First-principles data

At the transition-state theory on r2SCAN+rVV10 level, the reaction Si-H + HCl → Si-Cl + H2 of one molecule with one Si-H bond in Si52N56H16 model of Si-rich a-SiN:H with 13% hydrogen content (for a 1.49 Å Si–H bond picked as representative, Si environment 1 H + 1 N + 2 Si, leaving H attached to 1 Si) (remark: not checked against measurements; the glass is a bond-switching model; no tunnelling or back reaction) shows a pre-exponential factor including the ZPE term at 25 °C (log10 of the value in s⁻¹) of 12.9, a decadic logarithm of the rate coefficient in s⁻¹ for a molecule in the site neighbouring the bond at 400 °C of 1.8, a common logarithm of the rate per bond in s⁻¹ at sorption equilibrium with 1 bar of gas at 400 °C of -4.9, a pre-exponential factor including the ZPE term at 400 °C (log10 of the value in s⁻¹) of 12.8, a decadic logarithm of the rate coefficient in s⁻¹ for a molecule in the site neighbouring the bond at 900 °C of 6.5 and a common logarithm of the rate per bond in s⁻¹ at sorption equilibrium with 1 bar of gas at 900 °C of -0.3.

At the transition-state theory on r2SCAN+rVV10 level, the reaction Si-C + HBr → Si-Br + H-C of one molecule with one Si-C bond in amorphous Si42C10O64 cell representing H-free SiOC with 9 at.% C (for a representative 1.85 Å bond between the Si under attack (bound to 3 O, 1 C) and the leaving-group C (bound to 4 Si, at 106°, 114° and 122° to the bond)) (remark: not checked against measurements; the glass is a bond-switching model; the highest of 3 saddles; rough, as the saddle's unstable mode wasn't resolved; a higher saddle may lie on the way; the search may have missed a lower form; no tunnelling or back reaction) shows a pre-exponential factor including the ZPE term at 25 °C (log10 of the value in s⁻¹) of 10.1, a decadic logarithm of the rate coefficient in s⁻¹ for a molecule in the site neighbouring the bond at 400 °C of -11.7, a common logarithm of the rate per bond in s⁻¹ at sorption equilibrium with 1 bar of gas at 400 °C of -14.9, a pre-exponential factor including the ZPE term at 400 °C (log10 of the value in s⁻¹) of 10.6, a decadic logarithm of the rate coefficient in s⁻¹ for a molecule in the site neighbouring the bond at 900 °C of -2.1 and a common logarithm of the rate per bond in s⁻¹ at sorption equilibrium with 1 bar of gas at 900 °C of -6.4.

According to transition-state theory on r2SCAN+rVV10, the reaction Si-O + CH3OH → Si-OCH3 + H-O of one molecule with one Si-O bond in Si36O75H6 model of amorphous SiO2 with a 1:6 OH-to-Si ratio (attack on Si bonded to 4 O, cleaving one 1.61 Å bond to O that bridges 2 Si at 141°, site chosen for low product energy) (remark: not checked against measurements; the glass is a bond-switching model; no tunnelling or back reaction) has a pre-exponential factor including the ZPE term at 900 °C (log10 of the value in s⁻¹) of 13.5.

At the transition-state theory on r2SCAN+rVV10 level, the reaction Ge-Se + CH3OH → Ge-OCH3 + H-Se of one molecule with one Ge-Se bond in GeSe in the amorphous state (one selected typical bond of 2.42 Å, first shell of 3 Se and 1 Ge around the attacked Ge and 2 Ge around the departing Se, whose bond angle is 93°) (remark: not checked against measurements; a learned potential made the glass; leaves out any barrier to the bond's final parting; a higher saddle may lie on the way; no tunnelling or back reaction) shows a pre-exponential factor including the ZPE term at 900 °C (log10 of the value in s⁻¹) of 13.9.